Computed values

Task: estimate the PBEsol result for cubic NbNiSi (F-43m, No. 216).
Answer: electronic DOS in a window of about ±0.2 eV centered on the Fermi energy 0.947 states/eV per atom and mean carrier speed at the Fermi energy 3.080 10⁵ m/s

Task: estimate the rev-vdW-DF2 result for orthorhombic WMoN2(1 0 0) surface (Imm2, No. 44) (8.6 Å film).
Answer: electronic DOS in a window of about ±0.2 eV centered on the Fermi energy 0.587 states/eV per atom

Q: What does LDA give for orthorhombic FeNiB2(1 0 0) surface (Pmn21, No. 31) (9.2 Å film) (remark: doubtful)?
A: The electronic DOS in a window of about ±0.2 eV centered on the Fermi energy is 0.554 states/eV per atom.

Task: estimate the revPBE result for rock-salt YSb (Fm-3m).
Answer: electronic DOS in a window of about ±0.2 eV centered on the Fermi energy 0.142 states/eV per atom